Simulation summary

Task: estimate the DFT (r2SCAN) result for triclinic CsHf(OH)₅ [P1̄].
Answer: enthalpy of formation -1.84 eV atom⁻¹